Computed values

Compound; Space group; Method; 450 nm reflectance [%]; 550 nm reflectance [%]; 633 nm reflectance [%]; 650 nm reflectance [%]
AmKS2; R-3m; r2SCAN+rVV10; 18; 23; 20; 20
GaRuTa; P-62m; r2SCAN meta-GGA; 54; 59; 56; 56
Fe15Pd; Pm-3m; r2SCAN meta-GGA; 49; 53; 55; 55
AlPd3La3; Cmcm; r2SCAN meta-GGA; 41; 57; 62; 62
Al4CuLa; Cmcm; r2SCAN meta-GGA; 65; 63; 63; 63
Y3Mg3Ir2Pd; P-62m; r2SCAN meta-GGA; 56; 55; 60; 60
Ag6InO8Cl; Fm-3m; r2SCAN meta-GGA; 41; 35; 23; 20
RhNb2Ti2; I4/mmm; r2SCAN meta-GGA; 54; 62; 65; 66
La2MgPt3Sn4; P-4m2; r2SCAN meta-GGA; 44; 48; 47; 46
Co3PaP; I4mm; r2SCAN meta-GGA; 59; 61; 58; 58
CoWNb; Fddd; r2SCAN meta-GGA; 57; 58; 59; 59
Al3Sc5C4; P4/mbm; r2SCAN meta-GGA; 43; 44; 43; 43